Computed values

Crystal & Space group & System & Theory & Remark & Result & experiment \\
\hline
NbRuP (001) & No. 62 & 3.6 Å slab & DFT (PBEsol) & - & surface energy 2.71 J/m² & - \\
FePt$_2$ & - & thin (10$\bar{1}$0)-oriented layer, t ≈ 13 Å, outermost Fe atoms replaced with Mn & DFT (PBEsol) & - & mean distance to the nearest neighbour 2.599 Å; height between the outermost atoms 10.88 Å; distance from a replaced site to the nearest atom of the rest of the film 2.600 Å & - \\
Ba2CuZnO4 & P4/mmm & Sb substituting for Cu, 1 in 4 & HSE12s & - & density of states within about 0.4 eV of the Fermi level 0.186 states/eV per atom & - \\
B11 TiAu & - & Ru atom occupying a Ti lattice site, substitution level 1/16 & DFT (r2SCAN) & - & substitution energy 1.10 eV & - \\
Hf$_2$Pt$_{12}$AlGa & No. 139 & - & r2SCAN+SOC & - & formation energy -0.85 eV per atom & - \\
hexagonal ZrO & - & Sb atom occupying a Zr lattice site (6-fold site), doped with 11.1% antimony & DFT (r2SCAN) & - & density of states within about 0.4 eV of the Fermi level 0.180 states/eV per atom & - \\
Ga$_3$N$_2$P & No. 5 & - & DFT (r2SCAN) & - & volume 13.9 Å³ per atom & - \\
ScO2 & C2/m & - & hybrid DFT (HSE06) & - & lattice constant a 6.552 Å; lattice constant b 3.364 Å; lattice constant c 5.741 Å & - \\
La$_2$PTe (11$\bar{2}$0) & No. 160 & 8.5 Å slab & DFT (r2SCAN) & - & surface energy 0.97 J/m² & - \\
FrNa2AsS4 & I-42m & P substituting for S, 1 in 16 & DFT (r2SCAN) & - & substitution energy 2.36 eV & - \\
Ca$_3$Mg$_4$ (10$\bar{1}$0) & No. 176 & 8.1 Å slab & AM05 & doubtful: it includes the strain energy of another functional's geometry & surface energy 0.79 J/m² & - \\
HfNbNiSi$_2$ (010) & No. 12 & 7.6 Å slab & hybrid DFT (HSE06) & - & work function 4.29 eV & - \\
UCu2Ge2 & I4/mmm & (100) surface, 4.0 Å film & BEEF-vdW & - & theoretical band gap 0.00 eV & bulk UCu2Ge2 (ThCr2Si2 type, I4/mmm): band gap 0 eV (a metal, no gap) \\
HfCrAlC & No. 187 & neutral interstitial Al, 32 atoms per supercell & DFT (r2SCAN) & - & density of states within about 0.4 eV of the Fermi level 0.327 states/eV per atom; spin polarisation near the Fermi level 13.86 %; largest spin moment on one atom 2.014 μB & - \\
VPt$_8$ & No. 139 & - & HISS & - & theoretical band gap 0.00 eV & - \\
AlB2-type TiB$_2$ & - & Ga atom occupying a Ti lattice site, substitution level 1/8 & DFT (r2SCAN) & - & lattice constant a 3.015 Å; lattice constant c 3.273 Å; mean distance from the doped site to its 12 nearest neighbours 2.408 Å; change in volume per atom 0.900 % & - \\
V$_5$S$_8$ & No. 12 & - & DFT (r2SCAN) & doubtful: the cells may be in different spin or electronic states, so their differences needn't come from the stated change & density of states within about 0.4 eV of the Fermi level 0.428 states/eV per atom & - \\
MgHgSe$_2$ (010) & No. 8 & 4.3 Å slab & DFT (PBEsol) & - & surface energy 0.29 J/m² & - \\
CaYPt$_2$ & No. 123 & neutral Ca-on-Y antisite defect, pure-element reservoirs, 32-atom supercell & DFT (r2SCAN) & - & formation energy 0.78 eV & - \\
Ba2SeTe & Pmmn & - & GW (G0W0 from PBE) & - & theoretical smallest direct gap 2.598 eV & - \\
SnGe$_{11}$ & No. 6 & Al atom occupying a Ge lattice site (site 1 of 11), substitution level 1/44 & hybrid DFT (HSE06) & - & density of states within about 0.4 eV of the Fermi level 0.100 states/eV per atom & - \\
Sc3Pt3CuGe2 & P31m & Zr substituting for Sc, 1 in 9 & hybrid DFT (HSE06) & - & substitution energy 0.26 eV & - \\
La$_2$AuZnSi$_2$ & No. 187 & neutral vacant Si site (next to 3 Zn), 24 atoms per supercell & DFT (r2SCAN) & - & mean outward shift of the defect site's first shell of neighbours 0.068 Å; largest shift of a host atom 0.068 Å & - \\
Mo$_4$CoGaSe$_5$S$_3$ & No. 8 & - & DFT (r2SCAN) & - & density 6.179 g/cm³; mean distance to the nearest neighbour 2.294 Å; lattice constant a 12.48 Å; lattice constant b 7.213 Å; lattice constant c 7.416 Å; β of the conventional cell 126.1 ° & - \\